Formula & Theory & Remark & Result \\
\hline
amorphous Hf89Zr11 oxide & r²SCAN+rVV10 & a learned potential made the glass & harmonic heat capacity (500 K) 0.333 J/(g K); harmonic heat capacity (600 K) 0.344 J/(g K) \\
glassy Ga$_{15}$Sn$_{12.4}$In$_{10.1}$O$_{62.5}$ & r²SCAN+rVV10 & a learned potential made the glass; this method failed its lab check; its conductivities tend to be low & Allen-Feldman thermal conductivity at 300 K 0.835 W/(m K); thermal diffusivity at 300 K 0.333 mm²/s \\